Computed values

Formula	System	Functional	Remark	Result
bare Si(100), with buckled dimers (p(2×2))	surface Si atom (bonded to 4 Si; 1.5 Å below the surface's top heavy atom; one of 8 alike)	r²SCAN on r²SCAN+rVV10 geometries	-	Bader charge of Si (ground state) 0.00 e; Bader charge of Si (with the core hole, counting its charge) -1.38 e
OH-terminated α-cristobalite SiO2(101) bearing 4.9 single Si–OH groups per square nanometer	Si atom (in Cl4H2NSi2; bonded to N, Cl and Si, and to O of the surface) of the adsorbed product of the step O-Si(SiCl3)Cl2* + NH3 → O-Si(SiCl3)Cl(NH2)* + HCl (earlier: Si2Cl6 binds at O-H and loses Cl as HCl; SiCl3 = trichlorosilyl), adsorbed at an areal density of 0.61/nm²	r²SCAN on r²SCAN+rVV10 geometries	the product may have lower forms	Bader charge of Si (ground state) 2.53 e; Bader charge of Si (with the core hole, counting its charge) 1.88 e; adsorbate's gain of Bader electrons with the core hole (which overstates the charge transfer) 0.21